Computed values

A neutral vacancy on the rhodium sublattice (VRh) in RhLaGe2 (No. 63) (32-site supercell) was studied in r2SCAN, where its electronic DOS in a window of about ±0.4 eV centered on the Fermi energy equals 0.500 states/eV per atom.